1. tetragonal Ag₂SrTe₂ [#139], neutral vacant Ag site (VAg), 25-atom cell, μ_i = μ_i(pure element): SCAN+rVV10 defect formation energy 0.54 eV
2. rhombohedral SnInAu₂ [#160], (112̄0) slab, 7.9 Å thick layer: DFT (LDA) electron work function 4.44 eV
3. tetragonal Zn₂AuMg [#139], (100) slab, 4.0 Å thick layer: DFT-HSE06 (remark: doubtful) electron work function 3.63 eV
4. orthorhombic SnWS₃Se [#44], (110) slab, 10.2 Å thick layer: DFT-r2SCAN electron work function 5.57 eV
5. tetragonal Ga₃MgBa [#119], (100) slab, 13.5 Å thick layer: DFT-HSE06 calculated VBM–CBM gap 0.00 eV
6. hexagonal ZnZr₄N₃ [#194], neutral vacant Zr site (VZr) (6-fold site), 48-atom cell, μ_i = μ_i(pure element): PET-OMAD-S (machine-learned potential) defect formation energy 4.34 eV
7. Ta2Cr3Mn [Cmmm]: DFT-PBEsol electronic density of states near the Fermi level (within about 0.4 eV) 0.868 states/eV per atom, ΔE_mix vs. Cmmm Cr₅Mn and Cmmm Ta₅Mn 51.84 meV per atom
8. Au12CuIn3 [P4/mmm], neutral In vacancy (site 2 of 2), 32-atom cell: DFT-r2SCAN avg. 1NN radial relaxation around the defect (+ outward, − inward) -0.065 Å, largest displacement magnitude among host-lattice atoms 0.115 Å
9. tetragonal ZnAu₂Ca₂ [#127]: DFT-r2SCAN cell parameter a 7.422 Å, c 4.234 Å, ρ 7.682 g cm⁻³, mean nearest-neighbor separation 2.894 Å, minimum atomic pair distance r_min 2.860 Å
10. orthorhombic Al₂CuPSe₂ [#22]: DFT-r2SCAN (remark: doubtful) electron effective mass 0.50 mₑ
11. hexagonal Ta₅As₂P₃ [#187], neutral antisite P on the As sublattice (PAs), 30-atom cell, μ_i = μ_i(pure element): DFT-HSE06 (remark: doubtful: it includes the strain energy of another functional's geometry) defect formation energy -0.64 eV
12. Ga6N5P [R3], neutral N vacancy (site 1 of 3), 24-atom cell: DFT-r2SCAN net magnetic moment of the simulation cell (spin only) 1 μB, largest local spin magnetic moment μ_spin 0.088 μB
13. cubic BiCuCa [#216], (110) slab, 7.0 Å thick layer: DFT-r2SCAN calculated lowest direct bandgap 0.605 eV
14. monoclinic technetium(III) chloride (TcCl₃) [#12], neutral native Cl interstitial (Clᵢ), 32-atom host supercell: rVV10 electronic density of states near the Fermi level (within about 0.4 eV) 0.718 states/eV per atom
15. tetragonal Ga₅CuCo₄ [#123]: DFT-PBEsol softest optical mode frequency at q = 0 (negative if unstable) 70.13 cm-1
16. orthorhombic Al₆Co₅Fe [#65], (010) slab, 18.0 Å thick layer: WC (remark: doubtful: it includes the strain energy of another functional's geometry) surface formation energy 2.66 J/m²